Calculated properties

* a 2-atom W cluster on bare C54-TiSi2(001), lowest flat-lying form: r²SCAN+rVV10 (remark: the thin slab distorts; the surface is metastable, as it has a lower form) shortest intracluster W–W distance 2.44 Å, shortest interatomic distance to Si in the surface 2.36 Å, Σq_Bader over the cluster atoms -0.91 e, cluster net spin magnetic moment from Hirshfeld analysis 0.2 Bohr magnetons, cluster–support adhesion energy, E_adh (gas-phase cluster fixed in the adsorbed geometry as reference, positive for binding) 8.41 eV